At the DFT (r2SCAN) level, N_O in a-In$_2$O$_3$ (charge +1, as N bonded to an O, with O bonded to In at 2.19 Å, In at 2.26 Å, In at 2.47 Å, and N bonded to In at 2.15 Å, In at 2.17 Å, In at 2.24 Å) (remark: a learned potential made the glass) shows a O-N bond length of 1.516 Å, a highest harmonic wavenumber of the defect's atoms, with the host held of 775 cm-1, a Bader charge of that O of -0.89 e and a Bader charge of that N of -0.88 e.
According to HSE06 ΔSCF on r²SCAN geometries, a random atom in amorphous indium gallium zinc oxide with an atomic ratio of In:Ga:Zn = 1:3:2 (defect-free) (remark: not checked against measurements; a learned potential made the glass) has a core-level O 1s binding-energy shift (relative to its element's mean in the defect-free film, highest of 48 sites) of 0.97 eV, a scatter (1σ) of the core-level O 1s binding-energy shift (over 48 sites) of 0.44 eV, a core-level O 1s binding-energy shift (relative to its element's mean in the defect-free film, mean over the 12 sites where it's bonded to 2 Ga and 1 Zn) of 0.20 eV, a core-level O 1s binding-energy shift (relative to its element's mean in the defect-free film, mean over the 6 sites where it's bonded to 3 Ga) of 0.46 eV, a core-level O 1s binding-energy shift (relative to its element's mean in the defect-free film, mean over the 3 sites where it's bonded to 2 In and 1 Ga) of -0.52 eV and a core-level O 1s binding-energy shift (relative to its element's mean in the defect-free film, mean over the 6 sites where it's bonded to 1 In and 2 Ga) of 0.12 eV.
According to r²SCAN on r²SCAN+rVV10 geometries, the reaction Si-O + H2O → Si-OH + H-O of one molecule with one Si-O bond in SiO$_2$ with an amorphous structure (at one 1.62 Å bond picked as typical, with the attacked Si bonded to 4 O, and the leaving O to 2 Si at an angle of 128° to the bond) (remark: not checked against measurements; a learned potential made the glass) has an energy of the molecule beside the bond before it reacts (relative to the free gas and the empty glass) of -0.19 eV.
At the rev-vdW-DF2//r²SCAN+rVV10 level, bis(cyclopentadienyl)dihydridomolybdenum adsorbed on a full inhibitor layer of butanethiol (bound by BuSH → C4H9* + S* + ½ H2; 2.7 per nm²), less one molecule per cell, on bare W(110) (1.48 nm² cell) (remark: not checked against measurements) shows a molecular adsorption energy (negative if bound) of -2.49 eV.
At the HSE06 + transition-state theory with r²SCAN prefactors level, oxygen vacancy in amorphous indium–zinc oxide (In:Zn atomic ratio 2:1) (168-atom sample no. 8) (remark: a learned potential made the glass; not checked against measurements; the highest saddle's energy is only estimated; corrected for the glass's own relaxation) shows an activation energy of the defect's diffusivity (charge +2, 100 to 400 °C) of 1.66 eV and a log10 of the diffusivity's Arrhenius prefactor in cm²/s (charge +2, 100 to 400 °C) of 0.7.
At the DD-RSH-CAM level, a Zn-on-Al substitution (ZnAl) in ordered Ga$_{0.125}$Al$_{0.875}$N (Cm) (an ordered alloy, on the 2a site with 4 N neighbours at a mean 1.90 Å) shows a distance from the Zn atom to its nearest neighbour, N (charge +1) of 1.91 Å, a displacement of the Zn atom from the lattice site (charge +1) of 0.13 Å, a distance from the Zn atom to its nearest neighbour, N (charge 0) of 1.97 Å, a displacement of the Zn atom from the lattice site (charge 0) of 0.17 Å, a distance from the Zn atom to its nearest neighbour, N (charge -1) of 2.03 Å and a displacement of the Zn atom from the lattice site (charge -1) of 0.01 Å.
At the B2GP-PLYP-D3(BJ)//ωB97X-D3(BJ) level, the gas-phase dissociative ionization e⁻ + GaMe(NH2)2 → Ga(NH2)2 + CH3⁺ + 2 e⁻ (remark: not checked against measurements) shows a thermochemical threshold energy at 0 K of 13.09 eV.
At the HISS level, interstitial H in amorphous In-Ga-Zn oxide (In:Ga:Zn = 5:1:6) (162-atom sample no. 2) (remark: a learned potential made the glass; not checked against measurements) shows a transition level below conduction band (+1/-1, between each charge's most stable site, counting only the hydride at -1) of -0.67 eV and a transition level below conduction band (+1/-1, between each charge's most stable site) of -0.38 eV.
At the r²SCAN+rVV10 level, HfCp(NMe2)3 adsorbed on bare θ-TaN(0001), ending in Ta (coverage 1.12 per nm², intact) (remark: this method missed its lab check; the surface is metastable, as it has a lower form) shows an adsorption energy (negative if bound) of -3.73 eV.
According to ωB97X-D3(BJ), the product complex (PC) for the ligand exchange IrCl3(g) + BH3(g) → IrHCl2(g) + BH2Cl(g) (total spin 1) has an entropy at 298 K and 1 bar relative to the separated reactants of -150.0 J/(mol K), a Ir-B distance (additional bond between the two reactants) of 2.33 Å, a Ir-B Mayer bond order (additional bond between the two reactants) of 0.24, a Ir-H distance (additional bond between the two reactants) of 1.92 Å, a Ir-H Mayer bond order (additional bond between the two reactants) of 0.25 and a Cl-B distance (additional bond between the two reactants) of 1.95 Å.
According to PBE0-D3(BJ)//ωB97X-D3(BJ), the gas-phase dissociative electron attachment e⁻ + Se(NH2)(NEtMe) → Se(NH2)⁻ + NEtMe (remark: not checked against measurements) has a thermochemical threshold energy at 0 K of 0.57 eV.
At the r²SCAN on r²SCAN+rVV10 geometries level, V_O at the 180° (010) domain wall in orthorhombic Pca2_1 HfO$_2$ (with the tetragonal pattern kept and the polar layers in register, charge +2, defect at (0.25, 0.75, 0.25) of the non-polar parent's cell, 3-fold O site, one defect per 53 Å² of wall, wall moving with oxygen staying in its cation tetrahedron) (remark: not checked against measurements; the wall slides freely from some places; uncorrected for its images' field, which can attract the wall) shows a highest overall climb for the wall to pass the defect (easier direction) of 0.805 eV and a highest overall climb for the wall to pass the defect (harder direction) of 0.825 eV.
According to ωB97M-V/SMD//B3LYP-D4 with no outer waters, the reaction of [Ti(H$_3$SiO$_4$)(OH)$_3$(H$_2$O)$_2$] with H$_4$SiO$_4$ in water to give [TiO(H$_3$SiO$_4$)$_2$(H$_2$O)$_3$] and H$_2$O (ligand, in any protonation state: silicate) (remark: not checked against measurements, and ωB97M-V/SMD's mean absolute error on binding constants is 8.1 log units) has a log10 of the equilibrium constant at 25 °C of 0.6 and a standard Gibbs energy of reaction at 25 °C of -3.2 kJ/mol.
At the ωB97M-V//ωB97X-D3(BJ) level, the gas-phase dissociation BMeF2⁺ → BF2 + CH3⁺ (remark: not checked against measurements; a structure keeps a stray imaginary mode) shows a dissociation energy at 0 K of 2.77 eV.
According to ωB97X-D3(BJ), gaseous InFBr (name: bromofluoroindium) has a In-F distance of 1.959 Å, a In-Br distance of 2.472 Å and a Br-In-F angle of 118 degrees.
According to HSE06 on r²SCAN geometries, an O atom (bonded to 1 In, 1 Ga and 1 Zn; 3.39 Å from the defect) at an O vacancy holding one H (charge +1; as H on metal; the missing O was bonded to 3 In; nearest metals In at 2.1 Å, In at 2.1 Å, In at 2.6 Å, In at 3.3 Å and Zn at 3.5 Å) in amorphous In-Ga-Zn oxide (In:Ga:Zn = 2:1:2) (remark: such values missed their lab check; a learned potential made the glass) has a quadrupole coupling C_Q of ¹⁷O of 3.83 MHz.